intermetallic Tm2Au2Sn (P4_2/mnm, #136); r2SCAN meta-GGA; volume: 22.3 Å³ per atom
scandium cobalt silicide (Sc4Co7Si6) (Im-3m, #229); r2SCAN meta-GGA; volume: 13.2 Å³ per atom
half-Heusler ThRhSb; r2SCAN+rVV10; volume: 24.8 Å³ per atom
intermetallic Sc3CoIr2Sn3 (P-62m, #189); r2SCAN meta-GGA; volume: 18.1 Å³ per atom
platinum silicide (Pt2Si3) (P6_3/mmc, #194); r2SCAN meta-GGA; volume: 15.9 Å³ per atom
intermetallic LaIr2Al2 (I4/mmm, #139); r2SCAN meta-GGA; volume: 18.9 Å³ per atom
ordered HgTe0.8Se0.2 (R3m, #160); r2SCAN+rVV10; volume: 33.6 Å³ per atom
intermetallic Ca2Ag4InSn3 (P-4m2, #115); r2SCAN meta-GGA; volume: 24.1 Å³ per atom
strontium copper silver antimonide (SrCuAgSb2) (I-4m2, #119); r2SCAN+rVV10; volume: 24.5 Å³ per atom
manganese rhodium aluminum boride (Mn2Rh5AlB2) (P4/mbm, #127); r2SCAN meta-GGA; volume: 12.4 Å³ per atom
Sr4Ti3MoO12 (C2/m); r2SCAN+U; volume: 12.2 Å³ per atom
platinum gold chloride (PtAuCl4) (P-1, #2); r2SCAN+rVV10; volume: 23.7 Å³ per atom